DFT results

## Cu3TaS2Te2 (Cmm2), at 6 GPa
PBEsol results
remark: doubtful
static dielectric constant: 10.4

## ordered K$_{0.5}$Na$_{0.5}$TlCl$_{2}$ (P2/m)
PBEsol results
static dielectric constant: 14.3

## MoCs$_{2}$O$_{2}$S$_{2}$ (C2/c), -2.4% biaxial strain parallel to (001)
r2SCAN results
static dielectric constant: 5.9

## Mo3WO12 (P1)
r2SCAN results
static dielectric constant: 23.8

## rhombohedral perovskite NbKO$_{3}$, uniaxial strain ε = +0.75% along [1$\bar{1}$00]
PBEsol results
remark: doubtful: the cells may differ in a second way, such as a distortion that only some of them made, so their differences needn't come from the stated change
static dielectric constant: 45.4
observed: unstrained NbKO3 (perovskite, Amm2): static permittivity 700 (298 K)

## Mg2CdZn2Se5 (R3m), +1.5% biaxial strain in the (0001) plane, other dimensions held
r2SCAN results
static dielectric constant: 8.9

## Be2SeTe (I-42d), +0.75% biaxial strain in the (100) plane
r2SCAN results
static dielectric constant: 8.0

## RhAg$_{2}$RbF$_{6}$ (R$\bar{3}$), +0.8% biaxial strain parallel to (11$\bar{2}$0)
r2SCAN results
static dielectric constant: 6.1

## LuSe2 (C2/m)
PBEsol results
static dielectric constant: 14.1

## ScCaKF$_{6}$ (P$\bar{6}$)
PBEsol results
static dielectric constant: 13.5

## Ba2CaB2Se4S2 (P-1)
r2SCAN results
static dielectric constant: 12.4

## vacancy-ordered double perovskite ZrCs$_{2}$Br$_{6}$
r2SCAN+D3(BJ) results
static dielectric constant: 6.4

## pyrite PtN$_{2}$, +0.8% biaxial strain parallel to (001)
r2SCAN results
static dielectric constant: 20.3

## ordered KI$_{1.5}$Cl$_{0.5}$ (P$\bar{1}$)
r2SCAN results
static dielectric constant: 7.5

## RbCd2BO3Cl2 (R32)
PBEsol results
static dielectric constant: 6.1

## Pb2Mg2SeSTe2 (Pm)
PBEsol results
remark: doubtful
static dielectric constant: 37.9

## ordered Ba$_{0.5}$Sr$_{0.5}$In$_{2}$O$_{4}$ (Pm)
r2SCAN results
static dielectric constant: 12.5

## BeCd2Zn2Se5 (Imm2)
r2SCAN results
static dielectric constant: 9.8

## rhombohedral double perovskite TaBiBa$_{2}$O$_{6}$
PBEsol results
remark: doubtful: two programs disagree under PBEsol
static dielectric constant: 92.7

## rhombohedral Ca$_{3}$SiO$_{5}$
r2SCAN results
static dielectric constant: 9.6

## Ra4Sr2Se3S3 (C2)
PBEsol results
static dielectric constant: 15.3

## ordered YSc$_{0.5}$In$_{0.5}$N$_{2}$ (Cmmm), -2.4% biaxial strain parallel to (001)
PBEsol results
remark: doubtful
static dielectric constant: 84.0

## ThCdF$_{6}$ (Fm$\bar{3}$m)
PBEsol results
static dielectric constant: 5.7

## mazorite (Ba$_{3}$P$_{2}$O$_{8}$)
r2SCAN results
static dielectric constant: 13.7

## Zn$_{5}$MgS$_{3}$Se$_{3}$ (P3m1)
PBEsol results
static dielectric constant: 9.3

## NaLuO2 (P63/mmc)
r2SCAN results
static dielectric constant: 13.7

## HfSc$_{2}$O$_{5}$ (Cmcm)
PBEsol results
static dielectric constant: 13.5

## Ta$_{2}$BaO$_{6}$ (P$\bar{3}$1m), -1.5% biaxial strain parallel to (11$\bar{2}$0)
r2SCAN results
static dielectric constant: 14.9
observed: Ta2BaO6 (phase not stated): static permittivity 22 (film)

## CdSnS$_{2}$ (C2)
PBEsol results
remark: doubtful
static dielectric constant: 25.3

## ordered Mg$_{0.25}$Cd$_{0.5}$Hg$_{0.25}$S (Pm), uniaxial strain ε = +2.4% along [001]
r2SCAN results
static dielectric constant: 10.4

## RbClF2 (R-3m)
r2SCAN results
static dielectric constant: 5.9

## KBr (Cmcm)
PBEsol results
static dielectric constant: 4.0
observed: KBr (Fm-3m): static permittivity 4.88 (300 K)